First-principles data

* Mo3GeSi5 (Cm): AM05 formation energy from the elements -0.58 eV atom⁻¹
* SnO (Fm-3m): DFT-PBE formation energy from the elements -0.85 eV atom⁻¹ [measured: SnO (tetragonal, P4/nmm): formation enthalpy = -286 kJ/mol]
* TaNbSb2 (Imm2): PET-MAD-S 1.6 (machine-learned potential) formation energy from the elements -0.08 eV atom⁻¹
* SrAg4CdO4 (C2): r2SCAN+rVV10 (remark: doubtful: it includes the strain energy of another functional's geometry) formation energy from the elements -0.87 eV atom⁻¹
* Li3AuCl4 (I4/mmm): DFT-PBE formation energy from the elements -1.32 eV atom⁻¹
* Zr2WSiO8 (R3m): DFT (r2SCAN) formation energy from the elements -2.75 eV atom⁻¹
* LuPb2AsO6 (P4/mmm): SevenNet-0 (machine-learned potential) formation energy from the elements -1.65 eV atom⁻¹
* Zn4GeSi3N8 (P-4): DFT (r2SCAN) (remark: doubtful: it includes the strain energy of another functional's geometry) formation energy from the elements -0.83 eV atom⁻¹
* SnSi2O6 (C222): DFT-PBE (remark: doubtful: it includes the strain energy of another functional's geometry) formation energy from the elements -2.14 eV atom⁻¹
* LaBi3O8 (Cm): WC (remark: doubtful: it includes the strain energy of another functional's geometry) formation energy from the elements -1.48 eV atom⁻¹
* SnSSe, sheet: DFT-PBE formation energy from the elements -0.35 eV atom⁻¹
* GeSb2S4 (R-3m): SevenNet-l3i5 (machine-learned potential) formation energy from the elements -0.10 eV atom⁻¹
* Ti2N2O (Cmc2_1): DFT-PBEsol formation energy from the elements -1.90 eV atom⁻¹
* CeCuSn (P6_3mc): DFT-PBEsol formation energy from the elements -0.45 eV atom⁻¹
* SnZnO2 (P4/nmm): PBEsol+D3(BJ) (remark: doubtful: it includes the strain energy of another functional's geometry) formation energy from the elements -1.22 eV atom⁻¹
* ReTcB4 (C2/m): MACE-MPA-0 (machine-learned potential) formation energy from the elements -0.45 eV atom⁻¹